With r2SCAN, we obtain for hydrogen–vacancy complex (one H in V_O) in low-density amorphous InGaZnO4 with ρ = 5.53 g/cm³ (charge state -1, H bonded to Ga (1.62 Å) and Zn (1.84 Å), closest O 2.70 Å away from H) (remark: a learned potential made the glass; this method's wavenumbers just missed their lab check) a highest harmonic wavenumber of H of 1690 cm-1 and a Bader charge of H of -0.47 e.

With r2SCAN, we obtain for a V_O filled by one H in amorphous In-Zn-O, In:Zn = 1:1 (+1 charge state, H–In bond lengths 1.86 Å and 2.21 Å, shortest H···O distance 2.59 Å) (remark: a learned potential made the glass; this method's wavenumbers just missed their lab check) a highest harmonic wavenumber of H of 1262 cm-1 and a Bader charge of H of -0.43 e.